Simulation summary

Within PET-OMat-S (machine-learned potential), NbNiRhAl3 (I4/mmm) is found to have a formation enthalpy of -0.66 eV per atom.